DFT results

[DFT (r2SCAN)] (10-10)-oriented Nb10Ge6C surface [No. 162]: work function Φ = 4.63 eV
[DD-RSH-CAM] BeP2 [No. 15]: calculated VBM–CBM gap = 1.58 eV
[DFT (r2SCAN)] (061)-oriented LaNi2Si surface [No. 63], treated as non-magnetic: work function Φ = 3.48 eV
[r²SCANh] CuAl3As2Se2 [P-4m2]: heat of formation = -0.73 eV atom⁻¹
[hybrid DFT (HSE06)] N2O [Pnma]: calculated VBM–CBM gap = 7.60 eV
[DFT (r2SCAN)] half-Heusler YPdSb: ρ_calc = 7.41 g/cc, formation energy ΔEcp relative to the most competing phases = -141 meV atom⁻¹, cohesive energy Ec = 4.83 eV atom⁻¹
[r²SCAN+rVV10] In2AlAs3 [I-4m2], (001) surface: γ_surf = 0.94 J/m2
[r²SCAN+rVV10] Ga8Sb7N [No. 216]: heat of formation = -0.07 eV atom⁻¹
[DFT (r2SCAN)] RhCu2 [No. 164]: atomic volume = 12.4 Å3/atom
[DFT (r2SCAN)] Ba3GaN3 [No. 176]: shear modulus of elasticity = 22 GPa, Young's modulus = 57 GPa
[DFT (r2SCAN)] (100)-oriented La2GeS surface [No. 141]: adsorption energy of intact H2 (r²SCAN) = -0.14 eV
[the study of adsorption in HSE06+D4 (starting from r²SCAN's structures)] (0001)-oriented V2GaC MAX phase surface: ΔE_H* (HSE06+D4) = -1.27 eV, ΔE_Cl* (HSE06+D4) = -3.03 eV, difference in adsorption energies ΔE_ads(H) − ΔE_ads(Cl) from D4-corrected HSE06 = 1.76 eV
[band alignment (HSE06, as a correction to r²SCAN+U+rVV10)] (010)-oriented Gd2Mo3O12 surface [No. 15] (remark: about 0.6 eV less on a face of like energy): ΔEc relative to GaAs (HSE06, most stable surface) = -0.22 eV, lowest carrier injection barrier from GaAs calculated with the HSE06 hybrid functional = -0.22 eV
[DFT (r2SCAN)] Ba2TeBr2 [No. 164]: shear modulus of elasticity = 12 GPa, Young's modulus = 32 GPa
[DFT (r2SCAN)] (40-1)-oriented NiCu4Al5 surface [No. 12], treated as non-magnetic: γ_surf = 1.65 J/m2
[DFT-PBEsol] La2Zn5In [No. 38]: shear modulus of elasticity = 42 GPa, Young's modulus = 105 GPa
[DFT (r2SCAN)] ScMg2 [Cmcm], (010) surface: work function Φ = 3.19 eV
[hybrid DFT (HSE06)] Ba4Mo3O10 [No. 139]: calculated VBM–CBM gap = 0.00 eV
[r²SCAN, against HSE06's band edges] BaSrO2 [R-3m], interstitial Co: donor energy level below the bottom of the conduction band = 0.74 eV, acceptor transition level relative to the valence band maximum = 4.00 eV, distance of the deepest charge transition level from the closer band edge = 1.67 eV
[DFT (r2SCAN)] Ba3Ti2O7 [No. 42]: heat of formation = -3.34 eV atom⁻¹
[DFT (r2SCAN)] Sm11Mg9Ni4 [Cmmm] (remark: 4f moments left out; the magnetic order is undecided): maximum local magnetic moment = 0.18 μB, magnetization = 0.00 T, unsigned degree of spin polarisation at EF = 0.00 %, energy of the lowest non-ferromagnetic order relative to the ferromagnetic state = -2 meV per magnetic atom
[r²SCAN+rVV10] Lu5NiPb3 [P63/mcm], (0001) surface, no spin: work function Φ = 3.17 eV
[r²SCAN+rVV10] HgSnAs2 [No. 115]: elongation of the equilibrium crystal shape = 1, ECS flatness = 1.59, percentage of total facet area from the dominant form in the equilibrium morphology = 42 %, Wulff-averaged surface energy = 0.45 J/m2, formation energy at a particle size of 5 nm = 0.094 eV atom⁻¹, ECS sphericity = 0.87
[r²SCAN+rVV10] Hg3CdSe4 [No. 121]: ρ_calc = 7.41 g/cc, formation energy ΔEcp relative to the most competing phases = 22 meV atom⁻¹, cohesive energy Ec = 2.13 eV atom⁻¹